DFT results

crystal	space group	method	remark	energy of mixing ΔE_mix (reference states: CuInO2 and CuScO2, both in space group R-3m) [meV atom⁻¹]
Cu3ScIn2O6	C2/m	HSE	doubtful: it includes the strain energy of another functional's geometry	17.70